First-principles data

Calculations on CuMg2AlSe4 (I-42m) with r2SCAN (remark: signs depend on the cell's orientation) yield a second-order nonlinear coefficient d14 of 1.10 pm/V.
With r2SCAN, we obtain for CuIn2AsS2 (I-4m2) an rms vibrational amplitude of copper in the c direction at 298 K of 0.152 angstrom, a u_rms,⊥c(Cu, 298 K) of 0.139 angstrom, an rms vibrational amplitude of indium in the c direction at 298 K of 0.117 angstrom, a u_rms,⊥c(In, 298 K) of 0.114 angstrom, an rms vibrational amplitude of arsenic in the c direction at 298 K of 0.106 angstrom and a u_rms,⊥c(As, 298 K) of 0.115 angstrom.
With r²SCAN with spin–orbit coupling, we obtain for Tl3Cd2MnCl9 (P-3m1) a m_orb(Mn) for M ∥ a of 0.004 μ_B and a m_orb(Mn) for M ∥ [−0.12 −0.25 1] of 0.004 μ_B.
With r²SCAN+rVV10 with HSE06 band edges, we obtain for a S dopant on an O site in WO(P2O7) (C2/m) (site 4i at 0.01 0 0.76) a number of unpaired spins in charge state +1 of 1 and a number of unpaired spins in charge state 0 of 0.00.